DFT results

Formula & Space group & Functional & Crystal density [g/cm³] & Average nearest-neighbor distance [Å] & a-axis lattice constant [Å] & c-axis lattice parameter [Å] & Average distance from the Ti site to its 6 nearest neighbors [Å] & lab value \\
\hline
titanium nitride & P-6m2 & r²SCAN & 5.229 & 2.151 & 2.892 & 2.713 & 2.151 & TiN (Fm-3m): density 5.43 g/cm³ (theoretical (fully dense) value) \\